Simulation summary

compound  symmetry  case  theory  result
Ca7MgMo8O32  I-4  -  r2SCANh  energy of formation -2.69 eV per atom
Mg6PdIn3  P4/mmm  -  r2SCAN+rVV10  volume 20.8 Å³ per atom
Ca2Ge7O16  P-4b2  Se_Ge  the study of a defect in HSE06 (with r2SCAN's lattice and size correction)  defect's donor level by HSE06, below the conduction-band bottom 3.05 eV; defect's deepest level by HSE06, from the nearer band edge 2.06 eV
triclinic FeVO4  P-1  -  r2SCAN+U  shear modulus 43 GPa; Young's modulus 113 GPa
Ta12Al8C3P  R32  no spin  DFT-r2SCAN  density 11.15 g/cm³; cohesive energy 6.77 eV/atom; states at Fermi level 0.383 per eV per atom
LiAg3Ir4(SO4)8  C2/m  -  DFT-HSE06  computed band gap 3.60 eV
Mn5Ga2Sn  I4/mmm  -  DFT-r2SCAN  computed band gap 0.00 eV
RbKO  R-3m  -  vdW-DF3-opt2  energy of formation -1.15 eV per atom
Ti2PtSi2  P4/mbm  -  DFT-r2SCAN  volume 14.7 Å³ per atom
AgSbTe  Pnma  (100) surface  r2SCAN+rVV10  work function 4.51 eV
NaLa8Ag7O16  P-1  -  r2SCANh  net moment 0.00 μB per atom
HoCoSi  Pnma  -  revTPSS  volume 15.7 Å³ per atom